In4RhSc5 (space group P4/mmm, tetragonal) / DFT-r2SCAN / Re(ε) at 633 nm 2.8 / imaginary permittivity ε″ at 633 nm 16
Zn2Au4ScLa (space group R-3m, rhombohedral) / DFT-r2SCAN / Re(ε) at 633 nm -7.5 / imaginary permittivity ε″ at 633 nm 11
ScBiSbO6 (space group P-31c, trigonal) / DFT-r2SCAN / Re(ε) at 633 nm 4.9 / imaginary permittivity ε″ at 633 nm 1.9
GaZnCr4C2 (space group P-6m2, hexagonal) / DFT-r2SCAN / Re(ε) at 633 nm -1.6 / imaginary permittivity ε″ at 633 nm 20